Computed values

compound, symmetry, system, method, remark, result
La-Hg compound LaHg2, P6/mmm, -, LDA, without LO-TO splitting, top optical phonon 123 cm-1
orthorhombic SiSe2, -, "(001) in-plane biaxial strain of +1.5%, no out-of-plane cell relaxation", r2SCAN+D3(BJ), -, calculated smallest direct gap 2.338 eV
potassium magnesium arsenide (KMgAs), P4/nmm, using the KMgSb cell parameters, PBEsol+D3(BJ), -, lowest optical phonon at the zone centre (negative if imaginary) 88.57 cm⁻¹
titanium palladium silicide (TiPdSi2), Pmc21, +1.5% equibiaxial strain in (001), PET-OMat-S (machine-learned potential), -, volume 15.1 Å³/atom